When the gas-phase dissociation 1-C6H12⁺ → CH3CH2CH2CHCHCH2 + H⁺ (parent molecule: 1-hexene) is calculated with ωB97M-V//ωB97X-D3(BJ) (remark: not checked against measurements), the energy change on dissociation at 0 K is 7.86 eV.
We ran RPBE//rev-vdW-DF2 on adsorbed atomic O on (101̄5)-oriented ruthenium precovered with 1.8 × 10¹⁴ EtCp ligands/cm² (surface cell area 1.69 nm²) (remark: the same calculation in rev-vdW-DF2 missed its lab check on clean surfaces; the clean surface's cell may differ in width) and found that its change in E_ads with respect to the pristine surface (positive = less strongly bound) is -0.05 eV.
We ran r²SCAN on HSE06 geometries on a substitutional Cl impurity at the O site (Cl_O) in monoclinic zirconium dioxide (charge +2, spin 1/2, on the O site with 3 Zr at a mean 2.09 Å, about C1 symmetry, nucleus: O with 3 Zr at 2.06 to 2.15 Å, 2.66 Å from the atom with the most spin) (remark: this charge is never the stable one) and found that its C_Q(¹⁷O) is 0.67 MHz and its site spin magnetisation (Voronoi-cell integration) is 0.043 electrons.
We ran harmonic transition-state theory on r²SCAN+rVV10//rev-vdW-DF2 on the reaction SiI* + H* → HI* + Si* on Si-terminated NbSi₂(101̄2) (remark: the same calculation in rev-vdW-DF2 missed its lab check on barriers; the saddle is mainly another motion than the bond's breaking) and found that its log10 of the reverse reaction rate per site in s⁻¹ at unit coverages and 300 °C is 8.6.
When S solute at the Σ3 (112)[11̄0] STGB in fcc Rh (1 solute atom per 0.71 nm²) is calculated with r²SCAN (remark: only its sign was checked against measurements), the free-surface minus interface segregation energy per solute atom (Rice-Wang, negative = embrittling), with the most stable site on either fracture surface is -2.48 eV and the solute-induced change in work of separation, with the solute at its most stable site on either fracture surface is -0.56 J/m^2.
We ran ωB97M-V/SMD//B3LYP-D4 with 12 explicit outer waters on the reaction of aqueous BiF₃(H₂O)₄ with F⁻ to form BiF₄(H₂O)⁻ and 3 H₂O (remark: this method missed its lab check; the method's mean absolute error on like measurements is 1.8 log units) and found that its binding constant expressed as log10 K at 25 °C is 1.2 and its Δ_rG⦵(25 °C) is -7.0 kJ mol⁻¹.
When the reaction Hf(NMe2)4 → C8H23HfN4* + H* (by C-H scission; Hf(NMe2)4 = tetrakis(dimethylamido)hafnium) at a full inhibitor layer of benzenethiol (bound by PhSH → C6H5* + S* + ½ H2; 2.0 per nm²) on bare W(110) (1.48 nm² cell) is calculated with rev-vdW-DF2//r²SCAN+rVV10 (remark: not checked against measurements; an unconfirmed saddle), the saddle-point energy relative to the isolated reactants is -0.25 eV, the reaction barrier from the adsorbed state is 0.61 eV and the E_TS(inhibited) − E_TS(uninhibited), each at its best site is 2.79 eV.
We ran HSE06 on r²SCAN geometries on a Zn atom (neighbours O at 1.85, 1.86 and 2.00 Å; nearest metal Ga at 3.13 Å; 4.3 Å from the defect) at interstitial H (charge 0; as H on metal; nearest metals In at 1.8 Å, Ga at 3.0 Å, Ga at 3.6 Å, Zn at 3.6 Å and Zn at 4.3 Å) in amorphous InGaZnO4 of low density (4.75 g/cm³) (remark: a learned potential made the glass; the structure isn't a minimum in HSE06; the isotropic part lacks core polarization; this form is never the stable one in HSE06) and found that its isotropic ⁶⁷Zn hyperfine coupling constant is -11.9 MHz, its principal ⁶⁷Zn HFCC (smallest in magnitude) is -9.1 MHz, its intermediate-magnitude principal value of the ⁶⁷Zn hyperfine tensor is -11.8 MHz and its principal ⁶⁷Zn hyperfine coupling constant of largest magnitude is -14.9 MHz.
When isolated Sr atom on substrate-free 1H-WS₂ single layer with a through-thickness S divacancy, one S atom missing from each face at the same lateral site (at its adsorption site) is calculated with r²SCAN+rVV10, the net Bader charge of Sr is 1.52 e, the Hirshfeld moment on Sr is 0.00 Bohr magnetons, the net spin moment is 0 Bohr magnetons, the shortest Sr-S distance is 3.17 Å and the shortest Sr-W distance is 3.27 Å.
We ran r²SCAN+rVV10 on Sn-doped polar orthorhombic Hf₀.₅Zr₀.₅O₂ (Pca2₁) with Sn on 6.25% of cation sites ((001) film, biaxial strain ε = -2%, one quasi-random cation arrangement in a Hf₁₅Zr₁₅Sn₂O₆₄ cell) and found that its effective coordination of O atoms is 3.4 and its mean bond length around O is 2.120 Å.
When the gas-phase reaction CH3CHNH → CH3CN + H2 is calculated with RPBE//PBE0-D3(BJ) (remark: not checked against measurements), the reaction enthalpy at 298 K is 28.8 kJ mol⁻¹.
When tetrakis(dimethylamido)titanium adsorbed on a full inhibitor layer of acetylacetone (enol) (bound by Hacac + NH2* → C5H7O2* + NH3; 3.4 per nm²), less one molecule per cell, on amorphous Si₃N₄ surface with 4.3 NH₂ nm⁻² and 4.3 NH nm⁻² (in-plane cell area 1.16 nm², pressure of the gas 10 Pa) is calculated with transition-state theory on HSE06-D3(BJ)//r²SCAN+rVV10 (remark: not checked against measurements; one patch of a glass that a learned potential made; the slab has a lower form; with estimated vibrations), the log10 θ_eq of the intact molecule at 250 °C, neglecting reactions is -12.4.
We ran LDA on wurtzite GaN with Mg on 18.8% of the cation sites and compensating vacancies on 6.25% of the N sites (zero pressure, one Ga₃₉Mg₉N₄₅ SQS) (remark: the same calculation in r2SCAN+rVV10 missed its lab check) and found that its ε_∞ perpendicular to c is 6.30 and its ε_zz^∞ (z ∥ c) is 6.41.
We ran r²SCAN+rVV10 on a short-circuited metal-ferroelectric-metal capacitor of P4mm BaTiO₃(001) with SrO-terminated SrMoO₃(001) as the metal (17 cation planes thick, ending in TiO2, cubic perovskite SrMoO3 strained to fit the film, abrupt single-domain model, at the interface that the polarization points away from) (remark: not checked against measurements) and found that its number of contacts from film Ti to electrode O, normalized by interface area is 6.4 per nm², its length of the shortest contact between titanium in the film and oxygen in the electrode is 2.01 Å, its mean interfacial bond length between film Ti and electrode O is 2.01 Å, its number of contacts from film O to electrode Sr, normalized by interface area is 25.4 per nm², its length of the shortest contact between oxygen in the film and strontium in the electrode is 2.65 Å and its mean interfacial bond length between film O and electrode Sr is 2.65 Å.
When the Al surface vacancy on Al/Sc-terminated L1_2-Al₃Sc(111) (surface reconstruction not considered) is calculated with r²SCAN (remark: not checked against measurements), the Vineyard prefactor is 35 THz and the magnitude of the imaginary frequency at the transition state is 3.6 THz.
We ran LAK on r²SCAN geometries on an O atom (bonded to 2 In, 1 Ga and 1 Zn; 2.64 Å from the defect) at an O vacancy holding one H (charge +1; as H on metal; the missing O was bonded to 2 In and 1 Zn; nearest metals In at 1.9 Å, Zn at 2.3 Å, In at 2.6 Å, Ga at 2.9 Å and Ga at 3.3 Å) in amorphous In-Ga-Zn-O (In:Ga:Zn = 3:2:1) (remark: such values missed their lab check; a learned potential made the glass; includes a lasting rearrangement of the glass) and found that its ¹⁷O quadrupolar coupling constant C_Q is -3.51 MHz.
We ran PBEsol on Ni on Si's site in zinc-blende GeSi (space group F-43m) (ordered model, neutral) (remark: rough, as its electronic state depends on the k-points; the force constants are rough; sensitive to a small gap between the defect's levels) and found that its k_stretch(Ni–Ge) for the 4 nearest Ge atoms is 6.7 eV/Å².
We ran r²SCAN+rVV10 on freestanding 1T-HfS₂ monolayer with one Ti adatom (remark: not checked against measurements) and found that its binding energy of the free neutral atom to the sheet (positive if bound) is 4.19 eV.
We ran HSE06-D3//r²SCAN+rVV10 on MoO₂Cl₂ adsorbate on 4H-SiC(0001) with a complete Si–OH termination layer (molecular adsorption, coverage 1.02 nm⁻²) (remark: not checked against measurements; an idealized termination) and found that its E_ads (negative for stable adsorption) is -0.52 eV.
We ran PBEsol on HSE06 geometries on Fe on Si's site in α-quartz SiO2 (space group P3221) (charge -2, spin 2, about C2 symmetry, nucleus: Si with 4 O at 1.56 to 1.65 Å, 3.11 Å from the atom with the most spin, mean of 2 alike) and found that its site spin magnetisation (Voronoi-cell integration) is 0.011 electrons.
When a substrate-free film of 10 cation planes cut parallel to (110) from a halite-type MgO crystal (Fm-3m) (2×2 cell, with 1 × (O replaced by 2 Cl) on each face per 50 Å² cell) is calculated with one-shot HSE06 on r²SCAN+rVV10 orbitals and geometries (remark: not checked against measurements; the k-mesh can miss a band edge), the E_vac − E_VBM averaged over both surfaces is 7.52 eV, the mean of the top- and bottom-surface EAs is 2.95 eV and the calculated band-gap energy (counting any surface states) is 4.58 eV.
We ran harmonic transition-state theory on optB88-vdW//rev-vdW-DF2 on the reaction Ru(CO)₅* → Ru(CO)₄* + CO* on Ru/Si-terminated CsCl-type RuSi(110) (remark: the same calculation in rev-vdW-DF2 missed its lab check on barriers; it probably has a faster way to split; further bonds break past the saddle) and found that its log10(k_f/s⁻¹) at 200 °C is 9.8, its log10(k_f/s⁻¹) at 300 °C is 10.3, its log10(k_f/s⁻¹) at 400 °C is 10.6, its log10 of the reverse reaction rate per site in s⁻¹ at unit coverages and 300 °C is -3.8 and its log10 of the reactive sticking coefficient at 300 °C is 0.0.
We ran LDA on r²SCAN+rVV10 geometries on a free-standing (-111) film of 5 cation layers cut from monoclinic (P21/c) Hf0.5Zr0.5O2 (Hf and Zr in alternate planes, with 3 H2O taken up on each face per 44 Å² cell) (remark: not checked against measurements; sensitive to the arrangement of H) and found that its absolute vacuum-level difference between the two surfaces is 0.01 eV.
When Zr5Sn3 (space group P63/mcm) (r2SCAN structure) is calculated with HSE06 + Boltzmann transport with a constant mean free path (remark: the same calculation in r2SCAN missed its lab check), the n_H(295 K) from the magnitude of the mean Hall coefficient is 0.984 ×10²² cm⁻³ and the Hall mobility per nanometre of carrier mean free path (T = 295 K) is 2.08 cm² V⁻¹ s⁻¹.